Within DFT-r2SCAN, a Zn atom (bonded to 4 O; 2.98 Å from the defect) (the lower in shift of 2 such) at interstitial H (charge -1; as H on metal; nearest metals In at 1.8 Å, Zn at 1.9 Å, Zn at 2.5 Å, Zn at 3.0 Å and Zn at 3.0 Å) in amorphous In-Ga-Zn oxide (In:Ga:Zn = 1:3:6) (remark: not checked against measurements; a learned potential made the glass; usually not the lowest form at this charge; without the cell's charged background, about 0.2 eV higher per unit of positive charge; with the core hole its sign may differ) is found to have a Zn 1s binding energy shift in the initial-state approximation, relative to the Zn mean in the pristine film of -0.27 eV and a ΔEB(Zn 1s, initial state) with respect to the same site in the defect-free cell of -0.05 eV. Within DFT-r2SCAN, a Zn atom (bonded to 4 O; 3.04 Å from the defect) at interstitial H (charge -1; as a hydroxyl; nearest metals Zn at 2.3 Å, Zn at 2.5 Å, Zn at 2.8 Å, Zn at 3.0 Å and Zn at 3.4 Å) in amorphous Ga-Zn oxide (Ga:Zn = 1:5) (remark: not checked against measurements; a learned potential made the glass; metals trap two of the electrons, and in HSE06 such forms are almost never as stable as charge +1; includes a lasting rearrangement of the glass; without the cell's charged background, about 0.2 eV higher per unit of positive charge; with the core hole its sign may differ) is found to have a Zn 1s binding energy shift in the initial-state approximation, relative to the Zn mean in the pristine film of -0.32 eV and a ΔEB(Zn 1s, initial state) with respect to the same site in the defect-free cell of -0.05 eV. Within DFT-r2SCAN, a Zn atom (bonded to 4 O and 1 H; to 4 O without the defect; 1.85 Å from the defect) at interstitial H (charge -1; as H on metal; nearest metals In at 1.8 Å, Zn at 1.9 Å, In at 2.8 Å, Zn at 2.9 Å and In at 2.9 Å) in amorphous In-Zn oxide (In:Zn = 5:1) (remark: not checked against measurements; a learned potential made the glass; usually not the lowest form at this charge; without the cell's charged background, about 0.2 eV higher per unit of positive charge; with the core hole its sign may differ) is found to have a Zn 1s binding energy shift in the initial-state approximation, relative to the Zn mean in the pristine film of 0.35 eV and a ΔEB(Zn 1s, initial state) with respect to the same site in the defect-free cell of 0.16 eV. A Zn atom (bonded to 4 O; 3.76 Å from the defect) at an O vacancy holding one H (charge -1; as H on metal; the missing O was bonded to 4 In; nearest metals In at 2.0 Å, In at 2.4 Å, Zn at 2.6 Å, In at 2.8 Å and In at 2.8 Å) in amorphous In-Ga-Zn oxide (In:Ga:Zn = 10:1:1) was studied in DFT-r2SCAN (remark: not checked against measurements; a learned potential made the glass; it may ionize in a larger cell; metals trap two of the electrons, and in HSE06 such forms are almost never as stable as charge +1; includes a lasting rearrangement of the glass; without the cell's charged background, about 0.2 eV higher per unit of positive charge; with the core hole its sign may differ), where its Zn 1s binding energy shift in the initial-state approximation, relative to the Zn mean in the pristine film equals -0.03 eV and its ΔEB(Zn 1s, initial state) with respect to the same site in the defect-free cell equals -0.03 eV. A Zn atom (bonded to 5 O; to 4 O without the defect; 2.56 Å from the defect) at interstitial H (charge +1; as a hydroxyl; nearest metals Zn at 2.4 Å, Zn at 2.5 Å, Zn at 2.6 Å, Zn at 2.7 Å and In at 2.7 Å) in amorphous ternary oxide containing indium and zinc in a mole ratio of 1 to 2 was studied in DFT-r2SCAN (remark: not checked against measurements; a learned potential made the glass; without the cell's charged background, about 0.2 eV higher per unit of positive charge; with the core hole its sign may differ), where its Zn 1s binding energy shift in the initial-state approximation, relative to the Zn mean in the pristine film equals -0.11 eV and its ΔEB(Zn 1s, initial state) with respect to the same site in the defect-free cell equals 0.07 eV. A Zn atom (bonded to 4 O; 3.85 Å from the defect) at interstitial H (charge -1; as H on metal; nearest metals Zn at 1.6 Å, Zn at 1.7 Å, Zn at 2.8 Å, Zn at 3.1 Å and Zn at 3.2 Å) in amorphous ternary oxide containing indium and zinc in a mole ratio of 1 to 3 was studied in DFT-r2SCAN (remark: not checked against measurements; a learned potential made the glass; usually not the lowest form at this charge; includes a lasting rearrangement of the glass; without the cell's charged background, about 0.2 eV higher per unit of positive charge; with the core hole its sign may differ), where its Zn 1s binding energy shift in the initial-state approximation, relative to the Zn mean in the pristine film equals -0.16 eV and its ΔEB(Zn 1s, initial state) with respect to the same site in the defect-free cell equals -0.36 eV. Within DFT-r2SCAN, a Zn atom (neighbours O at 1.92, 1.92, 1.97 and 1.99 Å; nearest metal Ga at 3.10 Å; 3.15 Å from the defect) at interstitial H (charge +1; as a hydroxyl; nearest metals Ga at 2.3 Å, In at 2.8 Å, Ga at 3.0 Å, Zn at 3.1 Å and Ga at 3.2 Å) in a-In–Ga–Zn–O with cation ratio In:Ga:Zn = 1:4:1 (remark: not checked against measurements; a learned potential made the glass; includes a lasting rearrangement of the glass; without the cell's charged background, about 0.2 eV higher per unit of positive charge; with the core hole its sign may differ) is found to have a Zn 1s binding energy shift in the initial-state approximation, relative to the Zn mean in the pristine film of -0.27 eV and a ΔEB(Zn 1s, initial state) with respect to the same site in the defect-free cell of 0.27 eV. Within DFT-r2SCAN, a Zn atom (bonded to 4 O; 3.93 Å from the defect) at an O vacancy with one H 2.4 Å away (charge -1; as H on metal; the missing O was bonded to 2 Ga and 1 Zn; the metals nearest to the vacant site are Ga at 1.5 Å, Zn at 1.7 Å, Ga at 2.1 Å, Ga at 2.6 Å and Ga at 2.9 Å) in amorphous ternary oxide containing gallium and zinc in a mole ratio of 5 to 1 (remark: not checked against measurements; a learned potential made the glass; metals trap two of the electrons; without the cell's charged background, about 0.2 eV higher per unit of positive charge; with the core hole its sign may differ) is found to have a Zn 1s binding energy shift in the initial-state approximation, relative to the Zn mean in the pristine film of 0.46 eV and a ΔEB(Zn 1s, initial state) with respect to the same site in the defect-free cell of 0.11 eV. A Zn atom (bonded to 5 O; 2.71 Å from the defect) at interstitial H (charge +1; as a hydroxyl; nearest metals In at 2.5 Å, In at 2.6 Å, Ga at 2.6 Å, Zn at 2.7 Å and In at 2.7 Å) in amorphous In-Ga-Zn oxide (In:Ga:Zn = 2:1:3) was studied in DFT-r2SCAN (remark: not checked against measurements; a learned potential made the glass; without the cell's charged background, about 0.2 eV higher per unit of positive charge; with the core hole its sign may differ), where its Zn 1s binding energy shift in the initial-state approximation, relative to the Zn mean in the pristine film equals 0.64 eV and its ΔEB(Zn 1s, initial state) with respect to the same site in the defect-free cell equals 0.23 eV. A Zn atom (neighbours O at 1.84, 1.90, 2.04 and 2.16 Å; nearest metal In at 3.00 Å; 3.02 Å from the defect) at interstitial H (charge +1; as a hydroxyl; nearest metals Zn at 2.5 Å, In at 2.7 Å, Zn at 3.0 Å, Zn at 3.1 Å and Ga at 3.4 Å) in amorphous InGaZnO4 of low density (5.24 g/cm³) was studied in DFT-r2SCAN (remark: not checked against measurements; a learned potential made the glass; includes a lasting rearrangement of the glass; without the cell's charged background, about 0.2 eV higher per unit of positive charge; with the core hole its sign may differ), where its Zn 1s binding energy shift in the initial-state approximation, relative to the Zn mean in the pristine film equals -0.14 eV and its ΔEB(Zn 1s, initial state) with respect to the same site in the defect-free cell equals 0.73 eV. A Zn atom (bonded to 5 O; 3.35 Å from the defect) at an O vacancy (charge 0; the missing O was bonded to 1 In, 1 Ga and 1 Zn; nearest metals Ga at 1.4 Å, Zn at 1.6 Å, In at 2.1 Å, Zn at 3.3 Å and Zn at 3.4 Å) in amorphous In-Ga-Zn oxide (In:Ga:Zn = 5:1:3) was studied in DFT-r2SCAN (remark: not checked against measurements; a learned potential made the glass; with the core hole its sign may differ), where its Zn 1s binding energy shift in the initial-state approximation, relative to the Zn mean in the pristine film equals -0.13 eV and its ΔEB(Zn 1s, initial state) with respect to the same site in the defect-free cell equals -0.09 eV. A Zn atom (bonded to 4 O; 3.82 Å from the defect) at an O vacancy holding one H (charge -1; as H on metal; the missing O was bonded to 2 Ga and 2 Zn; nearest metals Ga at 1.8 Å, Zn at 2.1 Å, Zn at 2.1 Å, Ga at 2.4 Å and Ga at 3.3 Å) in amorphous Ga-Zn oxide (Ga:Zn = 2:1) was studied in DFT-r2SCAN (remark: not checked against measurements; a learned potential made the glass; metals trap two of the electrons; includes a lasting rearrangement of the glass; without the cell's charged background, about 0.2 eV higher per unit of positive charge; with the core hole its sign may differ), where its Zn 1s binding energy shift in the initial-state approximation, relative to the Zn mean in the pristine film equals -0.05 eV and its ΔEB(Zn 1s, initial state) with respect to the same site in the defect-free cell equals 0.20 eV. A Zn atom (bonded to 4 O; 3.33 Å from the defect) at interstitial H (charge +1; as a hydroxyl; nearest metals Ga at 2.4 Å, Zn at 2.6 Å, In at 3.0 Å, Ga at 3.1 Å and Zn at 3.3 Å) in a-In–Ga–Zn–O with cation ratio In:Ga:Zn = 1:3:2 was studied in DFT-r2SCAN (remark: not checked against measurements; a learned potential made the glass; without the cell's charged background, about 0.2 eV higher per unit of positive charge; with the core hole its sign may differ), where its Zn 1s binding energy shift in the initial-state approximation, relative to the Zn mean in the pristine film equals -0.06 eV and its ΔEB(Zn 1s, initial state) with respect to the same site in the defect-free cell equals 0.00 eV. Within DFT-r2SCAN, a Zn atom (bonded to 4 O; 3.23 Å from the defect) at an O vacancy holding one H (charge -1; as H on metal; the missing O was bonded to 1 In and 2 Zn; nearest metals Zn at 1.6 Å, Zn at 1.8 Å, In at 1.8 Å, In at 2.8 Å and Zn at 2.8 Å) in a-In–Ga–Zn–O with cation ratio In:Ga:Zn = 1:1:4 (remark: not checked against measurements; a learned potential made the glass; metals trap two of the electrons, and in HSE06 such forms are almost never as stable as charge +1; without the cell's charged background, about 0.2 eV higher per unit of positive charge; with the core hole its sign may differ) is found to have a Zn 1s binding energy shift in the initial-state approximation, relative to the Zn mean in the pristine film of 0.03 eV and a ΔEB(Zn 1s, initial state) with respect to the same site in the defect-free cell of -0.10 eV. A Zn atom (bonded to 4 O; 3.45 Å from the defect) at an O vacancy holding two H (charge +2; as one H on metal and a hydroxyl; the missing O was bonded to 2 In and 2 Zn; nearest metals Zn at 1.9 Å, Zn at 1.9 Å, In at 2.6 Å, In at 2.9 Å and Zn at 3.3 Å) in amorphous In-Zn oxide (In:Zn = 1:5) was studied in DFT-r2SCAN (remark: not checked against measurements; a learned potential made the glass; without the cell's charged background, about 0.2 eV higher per unit of positive charge; with the core hole its sign may differ), where its Zn 1s binding energy shift in the initial-state approximation, relative to the Zn mean in the pristine film equals -0.11 eV and its ΔEB(Zn 1s, initial state) with respect to the same site in the defect-free cell equals 0.00 eV. A Zn atom (bonded to 3 O and 1 H; to 4 O without the defect; 1.88 Å from the defect) at an O vacancy holding two H (charge +2; as one H on metal and a hydroxyl; the missing O was bonded to 1 In and 2 Zn; nearest metals Zn at 1.9 Å, Zn at 2.0 Å, In at 2.1 Å, In at 3.3 Å and Ga at 3.4 Å) in amorphous In-Ga-Zn oxide (In:Ga:Zn = 3:1:2) was studied in DFT-r2SCAN (remark: not checked against measurements; a learned potential made the glass; without the cell's charged background, about 0.2 eV higher per unit of positive charge; with the core hole its sign may differ), where its Zn 1s binding energy shift in the initial-state approximation, relative to the Zn mean in the pristine film equals 1.10 eV and its ΔEB(Zn 1s, initial state) with respect to the same site in the defect-free cell equals 1.09 eV. Within DFT-r2SCAN, a Zn atom (bonded to 4 O; 3.76 Å from the defect) at an O vacancy holding one H (charge +1; as H on metal; the missing O was bonded to 3 In; nearest metals In at 2.1 Å, In at 2.2 Å, In at 2.2 Å, In at 3.0 Å and In at 3.5 Å) in amorphous In-Ga-Zn oxide (In:Ga:Zn = 4:1:1) (remark: not checked against measurements; a learned potential made the glass; without the cell's charged background, about 0.2 eV higher per unit of positive charge; with the core hole its sign may differ) is found to have a Zn 1s binding energy shift in the initial-state approximation, relative to the Zn mean in the pristine film of 0.30 eV and a ΔEB(Zn 1s, initial state) with respect to the same site in the defect-free cell of 0.17 eV. A Zn atom (bonded to 4 O; 3.72 Å from the defect) at an O vacancy holding two H (charge +2; as one H on metal and a hydroxyl; the missing O was bonded to 1 In, 1 Ga and 1 Zn; nearest metals Zn at 1.9 Å, Ga at 2.1 Å, In at 2.9 Å, Ga at 3.3 Å and Ga at 3.3 Å) in a-In–Ga–Zn–O with cation ratio In:Ga:Zn = 1:2:1 was studied in DFT-r2SCAN (remark: not checked against measurements; a learned potential made the glass; without the cell's charged background, about 0.2 eV higher per unit of positive charge; with the core hole its sign may differ), where its Zn 1s binding energy shift in the initial-state approximation, relative to the Zn mean in the pristine film equals 0.29 eV and its ΔEB(Zn 1s, initial state) with respect to the same site in the defect-free cell equals -0.03 eV. A Zn atom (bonded to 3 O; to 4 O without the defect; 2.08 Å from the defect) at an O vacancy (charge 0; the missing O was bonded to 1 In and 3 Zn; nearest metals In at 1.8 Å, Zn at 1.9 Å, Zn at 2.1 Å, Zn at 2.7 Å and Zn at 3.7 Å) in amorphous In-Ga-Zn oxide (In:Ga:Zn = 5:1:6) was studied in DFT-r2SCAN (remark: not checked against measurements; a learned potential made the glass; with the core hole its sign may differ), where its Zn 1s binding energy shift in the initial-state approximation, relative to the Zn mean in the pristine film equals 0.60 eV and its ΔEB(Zn 1s, initial state) with respect to the same site in the defect-free cell equals 0.60 eV. A Zn atom (bonded to 4 O; 2.51 Å from the defect) at an O vacancy (charge +2; the missing O was bonded to 2 Ga and 1 Zn; nearest metals Ga at 1.8 Å, Zn at 2.5 Å, Ga at 2.6 Å, Ga at 2.7 Å and Ga at 3.4 Å) in amorphous ternary oxide containing gallium and zinc in a mole ratio of 1 to 1 was studied in DFT-r2SCAN (remark: not checked against measurements; a learned potential made the glass; includes a lasting rearrangement of the glass; without the cell's charged background, about 0.2 eV higher per unit of positive charge; with the core hole its sign may differ), where its Zn 1s binding energy shift in the initial-state approximation, relative to the Zn mean in the pristine film equals 0.12 eV and its ΔEB(Zn 1s, initial state) with respect to the same site in the defect-free cell equals 0.35 eV. A Zn atom (bonded to 4 O; 3.18 Å from the defect) at interstitial H (charge +1; as a hydroxyl; nearest metals Zn at 2.3 Å, Zn at 2.5 Å, Ga at 2.6 Å, Zn at 2.8 Å and Ga at 2.9 Å) in amorphous ternary oxide containing gallium and zinc in a mole ratio of 1 to 2 was studied in DFT-r2SCAN (remark: not checked against measurements; a learned potential made the glass; includes a lasting rearrangement of the glass; without the cell's charged background, about 0.2 eV higher per unit of positive charge; with the core hole its sign may differ), where its Zn 1s binding energy shift in the initial-state approximation, relative to the Zn mean in the pristine film equals -0.15 eV and its ΔEB(Zn 1s, initial state) with respect to the same site in the defect-free cell equals -0.03 eV. A Zn atom (bonded to 3 O; to 4 O without the defect; 2.74 Å from the defect) at interstitial H (charge -1; as a hydroxyl; nearest metals Zn at 2.4 Å, Zn at 2.7 Å, Zn at 2.7 Å, In at 2.8 Å and In at 2.9 Å) in amorphous ternary oxide containing indium and zinc in a mole ratio of 2 to 1 was studied in DFT-r2SCAN (remark: not checked against measurements; a learned potential made the glass; it may ionize in a larger cell; metals trap two of the electrons, and in HSE06 such forms are almost never as stable as charge +1; includes a lasting rearrangement of the glass; without the cell's charged background, about 0.2 eV higher per unit of positive charge; with the core hole its sign may differ), where its Zn 1s binding energy shift in the initial-state approximation, relative to the Zn mean in the pristine film equals 0.99 eV and its ΔEB(Zn 1s, initial state) with respect to the same site in the defect-free cell equals 1.02 eV. Within DFT-r2SCAN, a Zn atom (bonded to 5 O; 3.45 Å from the defect) at interstitial H (charge -1; as H on metal; nearest metals Ga at 1.7 Å, Ga at 1.9 Å, Ga at 2.8 Å, Ga at 2.9 Å and In at 3.3 Å) in a-In–Ga–Zn–O with cation ratio In:Ga:Zn = 3:2:1 (remark: not checked against measurements; a learned potential made the glass; usually not the lowest form at this charge; without the cell's charged background, about 0.2 eV higher per unit of positive charge; with the core hole its sign may differ) is found to have a Zn 1s binding energy shift in the initial-state approximation, relative to the Zn mean in the pristine film of -0.20 eV and a ΔEB(Zn 1s, initial state) with respect to the same site in the defect-free cell of -0.03 eV. A Zn atom (neighbours O at 1.98, 2.02 and 2.05 Å; H at 1.63 Å; nearest metal Ga at 2.90 Å; 1.63 Å from the defect) at interstitial H (charge -1; as H on metal; nearest metals Zn at 1.6 Å, Ga at 1.8 Å, In at 3.1 Å, In at 3.3 Å and In at 3.3 Å) in amorphous In-Ga-Zn oxide (In:Ga:Zn = 3:1:1) was studied in DFT-r2SCAN (remark: not checked against measurements; a learned potential made the glass; usually not the lowest form at this charge; without the cell's charged background, about 0.2 eV higher per unit of positive charge; with the core hole its sign may differ), where its Zn 1s binding energy shift in the initial-state approximation, relative to the Zn mean in the pristine film equals 0.39 eV and its ΔEB(Zn 1s, initial state) with respect to the same site in the defect-free cell equals 0.61 eV. Within DFT-r2SCAN, a Zn atom (bonded to 5 O; to 4 O without the defect; 3.75 Å from the defect) at an O vacancy holding two H (charge 0; as two H on metals; the missing O was bonded to 1 Ga and 2 Zn; nearest metals Ga at 1.9 Å, Zn at 1.9 Å, Zn at 2.1 Å, Zn at 3.1 Å and Ga at 3.3 Å) in a-In–Ga–Zn–O with cation ratio In:Ga:Zn = 1:1:2 (remark: not checked against measurements; a learned potential made the glass; with the core hole its sign may differ) is found to have a Zn 1s binding energy shift in the initial-state approximation, relative to the Zn mean in the pristine film of -0.33 eV and a ΔEB(Zn 1s, initial state) with respect to the same site in the defect-free cell of -0.06 eV.